Formula	Case	Theory	Remark	Result
W(110)-(2×1)-O (0.5 ML, threefold hollow sites)	reaction Ru(EtCp)2 → Ru(EtCp)* + EtCp* (Ru(EtCp)2 = bis(ethylcyclopentadienyl)ruthenium), lateral cell area: 1.13 nm²	RPBE//r²SCAN+rVV10	not checked against measurements	energy change from isolated reactants to adsorbed products, surface annealed 1.29 eV
amorphous Al2O3 surface with an OH density of 7.2 nm⁻²	MoCl5 adsorbed on a full inhibitor layer of phenylphosphonic acid (bound by PhPO3H2 + OH* → PC6H6O3* + H2O; 3.6 per nm²), less one molecule per cell,, lateral cell area: 1.11 nm²	transition-state theory on optB88-vdW//r²SCAN+rVV10	not checked against measurements; one patch of a glass that a learned potential made; the reference layer relaxed to a lower form; the slab has a lower form; with estimated vibrations	activation energy of non-dissociative desorption at 400 °C (Arrhenius) 1.19 eV; log10 of the rate coefficient for molecular desorption in s⁻¹ at 250 °C 7.7; log10 of the rate coefficient for molecular desorption in s⁻¹ at 400 °C 10.3; log10 of the rate coefficient for molecular desorption in s⁻¹ at 550 °C 11.9